DFT results

r²SCAN predicts that Ti5O9 [P-1, #2] has a shortest Ti–O bond length of 1.83 Å.

r2SCAN+U+rVV10 gives MnSnI4 [C2/m] a shortest Mn–I bond length of 2.93 Å and a shortest Sn–I bond length of 3.15 Å.

r2SCAN+rVV10 predicts that gallium(II) sulfide [R-3m, #166] has a shortest Ga–S bond length of 2.33 Å.

r²SCAN gives melilite-type Ba2ZnGe2O7 a shortest Ge–O bond length of 1.72 Å, a shortest Zn–O bond length of 1.97 Å and a shortest Ba–O bond length of 2.67 Å.

r²SCAN gives CuNiSbS3 [P2_12_12_1, #19] a shortest Ni–S bond length of 2.21 Å, a shortest Cu–S bond length of 2.26 Å and a shortest Sb–S bond length of 2.51 Å.

r2SCAN+rVV10 predicts that Ag2TcCl6 [R-3, #148] has a shortest Tc–Cl bond length of 2.36 Å and a shortest Ag–Cl bond length of 2.56 Å.

r²SCAN gives CaCu2S2 [P-3m1] a shortest Cu–S bond length of 2.37 Å and a shortest Ca–S bond length of 2.81 Å.

r²SCAN predicts that LaSiBO5 [P31] has a shortest B–O bond length of 1.44 Å, a shortest Si–O bond length of 1.60 Å and a shortest La–O bond length of 2.41 Å.

r2SCAN+rVV10 predicts that BaCaZn [P4/nmm] has a shortest Ca–Zn bond length of 3.16 Å and a shortest Ba–Zn bond length of 3.47 Å.

r²SCAN gives ZrCoP [Pnma, #62] a shortest Co–P bond length of 2.28 Å and a shortest Zr–P bond length of 2.66 Å.

r2SCAN+rVV10 predicts that SrYAuSe3 [Pnma, #62] has a shortest Au–Se bond length of 2.56 Å, a shortest Y–Se bond length of 2.90 Å and a shortest Sr–Se bond length of 3.10 Å.

r²SCAN gives stannite copper zinc germanium sulfide a shortest Ge–S bond length of 2.26 Å, a shortest Cu–S bond length of 2.28 Å and a shortest Zn–S bond length of 2.35 Å.

r²SCAN predicts that GaVO4 [C2/m] has a shortest V–O bond length of 1.64 Å and a shortest Ga–O bond length of 1.88 Å.

r2SCAN+rVV10 gives Sb4Te2S [R-3m, #166] a closest Sb–Sb contact distance of 2.89 Å, a shortest Sb–S bond length of 2.92 Å and a shortest Sb–Te bond length of 2.98 Å.

r²SCAN gives ThPtIn [P-62m] a shortest Pt–In bond length of 2.81 Å and a shortest Th–Pt bond length of 3.10 Å.

r²SCAN predicts that cobalt arsenide [Pnma, #62] has a shortest Co–As bond length of 2.30 Å.